Simulation summary

We ran transition-state theory on rev-vdW-DF2//r2SCAN+rVV10 on the reaction SiMe2(nOct)(NMe2) → SiMe2(nOct)* + NMe2* (SiMe2(nOct)(NMe2) = (dimethylamino)dimethyl(octyl)silane) on clean (100)-oriented TiN surface (A = 1.78 nm², P = 10 Pa) (remark: this method missed its lab check on sticking probabilities; crowded by its periodic images; the product can fall back, so it assumes a further step that takes 1 s; with estimated vibrations) and found that its log₁₀ of the net reaction rate per surface site (s⁻¹) at 150 °C, side reactions ignored is -7.7, its log₁₀ of the net reaction rate per surface site (s⁻¹) at 250 °C, side reactions ignored is -8.9, its log₁₀ of the net reaction rate per surface site (s⁻¹) at 350 °C, side reactions ignored is -10.1 and its log₁₀ of the net reaction rate per surface site (s⁻¹) at 450 °C, side reactions ignored is -10.9. When the reaction Ru(tmm)(CO)3 → Ru(tmm)(CO)2* + CO* (Ru(tmm)(CO)3 = tricarbonyl(trimethylenemethane)ruthenium) at a full inhibitor layer of (dimethylamino)dimethyl(octyl)silane (bound by SiMe2(nOct)(NMe2) → SiC12H28N* + ½ H2; 1.9 per nm²), less one molecule per cell, on clean Ru(0001) surface (simulation cell cross-section 1.57 nm²) is calculated with rev-vdW-DF2//r2SCAN+rVV10 (remark: not checked against measurements; from a constrained structure, not a true saddle; the reference layer relaxed to a lower form; the top may be a constrained point on the way into the layer), the energy of the transition state with respect to the separated reactants is -0.10 eV and the inhibitor-induced shift in transition-state energy (inhibited minus uninhibited surface, each at its best site) is 3.23 eV. We ran transition-state theory on r2SCAN+rVV10 on ZrCl4 adsorbed on a full inhibitor layer of butanethiol (bound by BuSH → C4H9S* + ½ H2; 6.1 per nm²) on clean W(110) surface (A = 1.48 nm², P = 10 Pa) (remark: not checked against measurements; with estimated vibrations) and found that its log10 of the equilibrium fractional coverage of the molecular (non-dissociated) precursor state at 250 °C, ignoring its reactions is -9.5. When dimethylbis(methylcyclopentadienyl)hafnium adsorbed on a full inhibitor layer of butanethiol (bound by BuSH → C4H9S* + ½ H2; 6.1 per nm²), less one molecule per cell, on clean Cu(111) surface (A = 1.48 nm², P = 10 Pa) is calculated with transition-state theory on optB88-vdW//r2SCAN+rVV10 (remark: not checked against measurements; with estimated vibrations), the log10 of the equilibrium fractional coverage of the molecular (non-dissociated) precursor state at 250 °C, ignoring its reactions is -6.6. When the reaction O-[C3H9Si]* + AlHMe2 → O-AlHMe* + [C3H9Si]Me (AlHMe2 = hydridodimethylaluminium) at a full inhibitor layer of (dimethylamino)trimethylsilane (bound by SiMe3(NMe2) + H* → SiC3H9* + C2H7N; 2.8 per nm²), less one molecule per cell, on amorphous SiO2 with 4.1 OH per nm² (1.45 nm² cell, gas at 10 Pa) is calculated with transition-state theory on HSE06-D3(BJ)//r2SCAN+rVV10 (remark: not checked against measurements; one patch of a glass that a learned potential made; the slab has a lower form; with estimated vibrations), the log₁₀ of the net reaction rate per surface site (s⁻¹) at 150 °C, side reactions ignored is -10.9, the log₁₀ of the net reaction rate per surface site (s⁻¹) at 250 °C, side reactions ignored is -9.1 and the log₁₀ of the net reaction rate per surface site (s⁻¹) at 350 °C, side reactions ignored is -7.9. We ran transition-state theory on optB88-vdW//r2SCAN+rVV10 on Mo(CO)6 adsorbed on a full inhibitor layer of 3-hexyne (bound by hexyne → C6H9* + ½ H2; 3.3 per nm²), less one molecule per cell, on clean Mo(110) surface (A = 1.54 nm², P = 10 Pa) (remark: not checked against measurements; with estimated vibrations) and found that its log10 of the equilibrium fractional coverage of the molecular (non-dissociated) precursor state at 250 °C, ignoring its reactions is -9.7. When the reaction O-H* + MoF6 → O-MoF5* + HF (with that O pulled off the surface) on hydroxyl-covered (-111) face of monoclinic-phase HfO2 with 2.3 singly coordinated and 2.3 bridging OH species per nm² (simulation cell cross-section 1.31 nm²) is calculated with optB88-vdW//r2SCAN+rVV10 (remark: not checked against measurements; the gaseous product is hardly bound there), the reaction energy with the products still adsorbed, referenced to the separated reactants is -1.87 eV.